r2SCAN+U gives Ba$_4$Mn$_3$ScO$_{12}$ (R-3m) an electrons per atom (filled shells, Ba 5p) of 5.9, a band centre from the Fermi level (filled shells, Ba 5p) of -10.38 eV, an electrons per atom (filled shells, Mn 3d) of 4.8, a band centre from the Fermi level (filled shells, Mn 3d) of -3.59 eV, an electrons per atom (filled shells, Sc 3d) of 1.3 and a band centre from the Fermi level (filled shells, Sc 3d) of -2.61 eV.

r²SCAN predicts that In$_4$Sn$_5$Bi (P4/mmm) has an electrons per atom (filled shells, Sn 5p) of 2.2, a band centre from the Fermi level (filled shells, Sn 5p) of -3.13 eV, an electrons per atom (filled shells, Bi 6s) of 1.9, a band centre from the Fermi level (filled shells, Bi 6s) of -10.92 eV, an electrons per atom (filled shells, Bi 6p) of 3.0 and a band centre from the Fermi level (filled shells, Bi 6p) of -2.96 eV.

r2SCAN+rVV10 predicts that Rb$_3$Ag$_2$Br$_7$ (I4/mmm) has an electrons per atom (filled shells, Rb 4p) of 6.0, a band centre from the Fermi level (filled shells, Rb 4p) of -9.90 eV, an electrons per atom (filled shells, Ag 4d) of 9.6, a band centre from the Fermi level (filled shells, Ag 4d) of -3.80 eV, an electrons per atom (filled shells, Br 4p) of 5.6 and a band centre from the Fermi level (filled shells, Br 4p) of -1.96 eV.

r2SCAN+rVV10 gives Cs$_4$PaU$_3$S$_{12}$ (Im-3m) an electrons per atom (filled shells, U 5f) of 2.8, a band centre from the valence band top (filled shells, U 5f) of -1.06 eV, an electrons per atom (filled shells, S 3p) of 4.5 and a band centre from the valence band top (filled shells, S 3p) of -1.93 eV.

r²SCAN gives WFe4Ni (F-43m) an electrons per atom (filled shells, W 5d) of 5.1, a band centre from the Fermi level (filled shells, W 5d) of -2.99 eV, an electrons per atom (filled shells, Fe 3d) of 6.8, a band centre from the Fermi level (filled shells, Fe 3d) of -2.66 eV, an electrons per atom (filled shells, Ni 3d) of 8.8 and a band centre from the Fermi level (filled shells, Ni 3d) of -1.87 eV.

r2SCAN+rVV10 predicts that K$_2$PuHfTe$_4$ (P2/m) has an electrons per atom (filled shells, Te 5s) of 1.7, a band centre from the Fermi level (filled shells, Te 5s) of -11.63 eV, an electrons per atom (filled shells, Te 5p) of 4.7 and a band centre from the Fermi level (filled shells, Te 5p) of -3.23 eV.

r²SCAN gives Y$_6$SbAs$_2$S$_3$ (C2/m) an electrons per atom (filled shells, Y 4d) of 2.1, an electrons per atom (filled shells, Sb 5s) of 1.4, a band centre from the Fermi level (filled shells, Sb 5s) of -9.95 eV, an electrons per atom (filled shells, Sb 5p) of 3.9, a band centre from the Fermi level (filled shells, Sb 5p) of -2.91 eV and an electrons per atom (filled shells, As 4s) of 1.5.

r2SCAN+rVV10 predicts that SrCuCrTe$_3$ (P2$_1$/m) has an electrons per atom (filled shells, Te 5p) of 4.8 and a band centre from the valence band top (filled shells, Te 5p) of -3.27 eV.

r²SCAN gives La$_2$Pt$_4$CuAl$_3$ (P-4m2) an electrons per atom (filled shells, La 5d) of 2.1, a band centre from the Fermi level (filled shells, La 5d) of -2.86 eV, an electrons per atom (filled shells, La 4f) of 0.2, a band centre from the Fermi level (filled shells, La 4f) of -2.27 eV, an electrons per atom (filled shells, Pt 5d) of 9.0 and a band centre from the Fermi level (filled shells, Pt 5d) of -3.83 eV.

r2SCAN+U predicts that Mn$_2$Cm$_3$Sb$_3$O$_{14}$ (R-3m) has an electrons per atom (filled shells, Sb 5s) of 0.7, a band centre from the valence band top (filled shells, Sb 5s) of -9.56 eV, an electrons per atom (filled shells, Sb 5p) of 1.1, a band centre from the valence band top (filled shells, Sb 5p) of -6.29 eV, an electrons per atom (filled shells, O 2p) of 5.0 and a band centre from the valence band top (filled shells, O 2p) of -3.95 eV.

r²SCAN gives KSmHP$_3$O$_{10}$ (P-1) an electrons per atom (filled shells, P 3p) of 1.1, a band centre from the valence band top (filled shells, P 3p) of -5.22 eV, an electrons per atom (filled shells, O 2p) of 5.0 and a band centre from the valence band top (filled shells, O 2p) of -2.63 eV.

r2SCAN+U predicts that ZnNiGe$_2$O$_6$ (P2$_1$/c) has an electrons per atom (filled shells, Ge 4p) of 1.0, a band centre from the valence band top (filled shells, Ge 4p) of -4.73 eV, an electrons per atom (filled shells, O 2p) of 5.1 and a band centre from the valence band top (filled shells, O 2p) of -3.09 eV.

r2SCAN+rVV10 gives LaPuNBr$_3$ (C2/m) an electrons per atom (filled shells, La 5d) of 1.4, a band centre from the valence band top (filled shells, La 5d) of -3.56 eV, an electrons per atom (filled shells, La 4f) of 0.2, a band centre from the valence band top (filled shells, La 4f) of -2.72 eV, an electrons per atom (filled shells, Pu 6d) of 1.5 and a band centre from the valence band top (filled shells, Pu 6d) of -3.56 eV.

r²SCAN gives HfPtAg (P4/nmm) an electrons per atom (filled shells, Hf 5d) of 3.0, a band centre from the Fermi level (filled shells, Hf 5d) of -3.08 eV, an electrons per atom (filled shells, Pt 5d) of 8.9, a band centre from the Fermi level (filled shells, Pt 5d) of -3.77 eV, an electrons per atom (filled shells, Ag 4d) of 9.7 and a band centre from the Fermi level (filled shells, Ag 4d) of -5.41 eV.

r2SCAN+U predicts that Ba$_2$FeO$_3$F (P4/nmm) has an electrons per atom (filled shells, Ba 5p) of 5.9, a band centre from the valence band top (filled shells, Ba 5p) of -11.04 eV, an electrons per atom (filled shells, Fe 3d) of 5.8, a band centre from the valence band top (filled shells, Fe 3d) of -5.22 eV, an electrons per atom (filled shells, O 2p) of 5.3 and a band centre from the valence band top (filled shells, O 2p) of -1.90 eV.

r2SCAN+rVV10 gives C8H7IO3 (P-1) an electrons per atom (filled shells, I 5p) of 4.9 and a band centre from the valence band top (filled shells, I 5p) of -1.28 eV.

r²SCAN gives Gd$_4$Ru$_6$O$_{19}$ (I23) an electrons per atom (filled shells, Gd 5d) of 1.1, a band centre from the Fermi level (filled shells, Gd 5d) of -4.14 eV, an electrons per atom (filled shells, Gd 4f) of 7.1, a band centre from the Fermi level (filled shells, Gd 4f) of -4.30 eV, an electrons per atom (filled shells, Ru 4d) of 5.8 and a band centre from the Fermi level (filled shells, Ru 4d) of -4.49 eV.

r²SCAN gives CaPd$_2$Al$_3$ (Cmcm) an electrons per atom (filled shells, Pd 4d) of 9.3, a band centre from the Fermi level (filled shells, Pd 4d) of -4.04 eV, an electrons per atom (filled shells, Al 3p) of 2.4 and a band centre from the Fermi level (filled shells, Al 3p) of -3.14 eV.

r2SCAN+rVV10 predicts that Ba$_3$B$_2$Se$_6$ (C2/m) has an electrons per atom (filled shells, Ba 5p) of 6.0, a band centre from the valence band top (filled shells, Ba 5p) of -12.85 eV, an electrons per atom (filled shells, B 2p) of 2.3, an electrons per atom (filled shells, Se 4p) of 4.8 and a band centre from the valence band top (filled shells, Se 4p) of -2.17 eV.

r²SCAN predicts that La$_2$Ag$_2$Si$_3$ (Cmcm) has an electrons per atom (filled shells, Si 3p) of 3.0 and a band centre from the Fermi level (filled shells, Si 3p) of -3.01 eV.

r²SCAN gives BaPd$_3$In$_2$ (P6/mmm) an electrons per atom (filled shells, Ba 5p) of 5.9, a band centre from the Fermi level (filled shells, Ba 5p) of -13.97 eV, an electrons per atom (filled shells, Pd 4d) of 9.4, a band centre from the Fermi level (filled shells, Pd 4d) of -2.99 eV, an electrons per atom (filled shells, In 5s) of 1.2 and a band centre from the Fermi level (filled shells, In 5s) of -6.00 eV.

r²SCAN gives CaAgGe$_2$ (P2$_1$/m) an electrons per atom (filled shells, Ag 4d) of 9.8, a band centre from the Fermi level (filled shells, Ag 4d) of -5.23 eV, an electrons per atom (filled shells, Ge 4s) of 1.5, a band centre from the Fermi level (filled shells, Ge 4s) of -8.79 eV, an electrons per atom (filled shells, Ge 4p) of 3.3 and a band centre from the Fermi level (filled shells, Ge 4p) of -3.03 eV.

r2SCAN+rVV10 predicts that SrMg2BiSb (P3m1) has an electrons per atom (filled shells, Bi 6s) of 1.8, a band centre from the valence band top (filled shells, Bi 6s) of -10.43 eV, an electrons per atom (filled shells, Bi 6p) of 5.0, a band centre from the valence band top (filled shells, Bi 6p) of -1.80 eV, an electrons per atom (filled shells, Sb 5s) of 1.8 and a band centre from the valence band top (filled shells, Sb 5s) of -8.95 eV.

r2SCAN+U+rVV10 predicts that In$_3$TiCl$_6$ (P2$_1$/c) has an electrons per atom (filled shells, In 5s) of 1.8, a band centre from the valence band top (filled shells, In 5s) of -2.74 eV, an electrons per atom (filled shells, In 5p) of 0.9, an electrons per atom (filled shells, Ti 3d) of 2.4, a band centre from the valence band top (filled shells, Ti 3d) of -2.77 eV and an electrons per atom (filled shells, Cl 3p) of 5.4.

r²SCAN predicts that BaNiGa3 (Cmcm) has an electrons per atom (filled shells, Ga 4p) of 2.3 and a band centre from the Fermi level (filled shells, Ga 4p) of -2.68 eV.

r²SCAN predicts that Sc$_2$PtCuGa$_4$ (Amm2) has an electrons per atom (filled shells, Ga 4s) of 1.1, a band centre from the Fermi level (filled shells, Ga 4s) of -7.17 eV, an electrons per atom (filled shells, Ga 4p) of 2.4 and a band centre from the Fermi level (filled shells, Ga 4p) of -3.56 eV.

r²SCAN predicts that CaLaPt$_2$In$_4$ (Amm2) has an electrons per atom (filled shells, In 5s) of 1.2, a band centre from the Fermi level (filled shells, In 5s) of -5.92 eV, an electrons per atom (filled shells, In 5p) of 2.2 and a band centre from the Fermi level (filled shells, In 5p) of -2.95 eV.

r2SCAN+rVV10 predicts that C$_{10}$H$_{10}$N$_5$O$_6$V (P-1) has an electrons per atom (filled shells, N 2p) of 3.7, a band centre from the valence band top (filled shells, N 2p) of -4.85 eV, an electrons per atom (filled shells, H 1s) of 0.6 and a band centre from the valence band top (filled shells, H 1s) of -6.29 eV.

r2SCAN+rVV10 gives KTl$_2$YCl$_6$ (P2$_1$/c) an electrons per atom (filled shells, Cl 3p) of 5.5 and a band centre from the valence band top (filled shells, Cl 3p) of -1.59 eV.

r2SCAN+rVV10 gives α-zinc chloride an electrons per atom (filled shells, Zn 3d) of 10, a band centre from the valence band top (filled shells, Zn 3d) of -4.99 eV, an electrons per atom (filled shells, Cl 3p) of 5.6 and a band centre from the valence band top (filled shells, Cl 3p) of -1.63 eV.

r²SCAN predicts that La$_2$Sc$_4$Ge$_3$O$_2$ (I4/mmm) has an electrons per atom (filled shells, Ge 4s) of 1.4, a band centre from the Fermi level (filled shells, Ge 4s) of -8.40 eV, an electrons per atom (filled shells, Ge 4p) of 3.3, a band centre from the Fermi level (filled shells, Ge 4p) of -2.07 eV, an electrons per atom (filled shells, O 2p) of 4.9 and a band centre from the Fermi level (filled shells, O 2p) of -5.78 eV.

r2SCAN+rVV10 gives CsUTe$_2$Cl (P2$_1$/m) an electrons per atom (filled shells, Cs 5p) of 6.0, a band centre from the valence band top (filled shells, Cs 5p) of -8.35 eV, an electrons per atom (filled shells, U 6d) of 2.3, an electrons per atom (filled shells, U 5f) of 2.9, a band centre from the valence band top (filled shells, U 5f) of -0.53 eV and an electrons per atom (filled shells, Te 5s) of 1.7.